First-principles data

At the HISS level, nickel indium germanide (Ni3In2Ge) [P6/mmm] (on the lattice of Ni3In2Sn) (remark: without LO-TO splitting) shows a highest zone-center phonon of 261 cm⁻¹. At the DFT (PBEsol) level, ordered Cs0.75Rb0.25Br [Cmmm] (remark: without LO-TO splitting) shows a highest zone-center phonon of 87 cm⁻¹.